With r²SCAN+D3(BJ), we obtain for CdBi2S4 (space group R-3m) (+1.5% uniaxial strain along [1-100], other dimensions held) a mean electron mass of 0.25 m_e. Calculations on monoclinic Ge5S4Se6 (space group C2/m) with r²SCAN+D3(BJ) yield an energy of formation of -0.2 eV/atom. With HSE, we obtain for tetragonal In3Ru (space group P42/mnm) (-0.75% (110) biaxial strain) a calculated band gap of 0.5 eV. Calculations on ilmenite TiNiO3 (space group R-3) (under 8 GPa) with HSE yield a calculated band gap of 4.0 eV. With r²SCAN, we obtain for cubic TiLu3O (space group Pm-3m) (remark: doubtful: the run may have ended in a false, metastable or unconverged electronic or spin state) a density of states within about 0.4 eV of the Fermi level of 1.227 states/eV per atom and a largest spin moment on one atom of 0.001 μB. With PET-MAD-S 1.6 (machine-learned potential), we obtain for rhombohedral Al3In2NP4 (space group R3m) a lowest optical phonon at the zone centre (negative if imaginary) of 40.79 cm⁻¹. With GGA-PBEsol, we obtain for tetragonal PuSe2 (space group P4/nmm) (+1.5% equibiaxial strain in (001), other strain components zero) a mean distance to the nearest neighbour of 2.928 Å, a shortest distance from Se to its first shell of neighbours of 2.899 Å and a longest distance from Se to its first shell of neighbours of 3.025 Å. With PET-OMAD-S+D3(BJ) (machine-learned potential), we obtain for orthorhombic Sn2N2BrI (space group Pmm2) a volume of 21 Å³/atom. Calculations on orthorhombic GaCu2Sr2Ge3 (space group Amm2) with r²SCAN yield a density of 5.902 g/cm³, a mean distance to the nearest neighbour of 2.681 Å, a lattice constant a of 4.218 Å, a lattice constant b of 4.410 Å, a lattice constant c of 17.84 Å and a mean distance from the Ga site to its 3 nearest neighbours of 2.494 Å. Calculations on BaAu2VSe4 (space group I222) (no spin) with GGA-PBEsol yield a volume of 26 Å³/atom. With r²SCAN, we obtain for monoclinic TaV2C2 (space group C2/c) (at the lattice parameters of Zr2TaC2) a bulk modulus of 16 GPa. With SevenNet-0 (machine-learned potential), we obtain for hexagonal ZnCuAs (space group P63mc) (-1.5% (11-20) biaxial strain) an energy relative to the unstrained cell of 2.416 meV/atom and a mean in-plane stress, positive in tension of -1.478 GPa. With DD-r²SCANH, we obtain for orthorhombic CsPo (space group Pbam) (+3% equibiaxial strain in (001), other strain components zero) a calculated smallest direct gap of 1.728 eV. Calculations on monoclinic Mo2ZrO8 (space group C2/m) (+0.8% strain applied along the [001] axis) with rev-vdW-DF2 yield a mean electron mass of 1.01 m_e. With HSE06+D3(BJ), we obtain for trigonal GaIn2Se2S (space group P3m1) a calculated smallest direct gap of 1.371 eV and a hole mass (harmonic mean over directions) of 0.320 m_e. With r²SCAN+D3(BJ), we obtain for triclinic C6H14N2O10 (space group P-1) a shear modulus (Hill average) of 8.54 GPa, a Young's modulus (Hill average) of 22.39 GPa and a Poisson's ratio (Hill average) of 0.311. With SevenNet-l3i5 (machine-learned potential), we obtain for monoclinic ZnCd3Mg2O6 (space group P2/m) a shear modulus (Hill average) of 42.54 GPa, a Young's modulus (Hill average) of 113.3 GPa, a Poisson's ratio (Hill average) of 0.332, a longitudinal speed of sound in a polycrystal of 5.256 km/s, a transverse speed of sound in a polycrystal of 2.635 km/s and an elastic Debye temperature of 380.6 K. Calculations on tetragonal ZrBa2S2Te2 (space group I4/mmm) with SevenNet-0 (machine-learned potential) yield an elastic constant C44 of 6.07 GPa, a Poisson's ratio (Hill average) of 0.347, a longitudinal speed of sound in a polycrystal of 3.336 km/s, a transverse speed of sound in a polycrystal of 1.613 km/s and an elastic Debye temperature of 169.4 K. With HSE, we obtain for In3GaAs3Sb (space group Amm2) (remark: without LO-TO splitting) a top optical phonon of 235 cm-1. Calculations on tetragonal Ni9Fe2Si (space group P4/mmm) with r²SCAN yield a density of states within about 0.4 eV of the Fermi level of 0.584 states/eV per atom, a spin polarisation near the Fermi level of -48.98 %, a shear modulus (Hill average) of 110.5 GPa, a Young's modulus (Hill average) of 284.2 GPa, an elastic constant C11 of 316.5 GPa and an elastic constant C12 of 175.5 GPa. Experiment gives unstrained TiSe2 (hexagonal, P-3m1) a density of 5.26 g/cm³. With r²SCAN+D3(BJ), we obtain for rhombohedral TiSe2 (space group R-3m) (+2.4% (0001) biaxial strain) a lattice constant a of 3.620 Å, a lattice constant c of 18.44 Å, a density of 4.899 g/cm³, a mean distance to the nearest neighbour of 2.566 Å, a shortest distance from Se to its first shell of neighbours of 2.566 Å and a longest distance from Se to its first shell of neighbours of 2.566 Å. With GGA-PBEsol, we obtain for Ga5Sb2AsS3 (space group Pmm2) a bulk modulus of 38 GPa. Calculations on cubic GaAg2Zr (space group Fm-3m) with DFT-LDA (remark: doubtful: it includes the strain energy of another functional's geometry) yield an energy of formation of -0.2 eV/atom. With optB88-vdW, we obtain for A15 CoV3 (-3% strain applied along the [001] axis) a density of states within about 0.2 eV of the Fermi level of 0.842 states/eV per atom.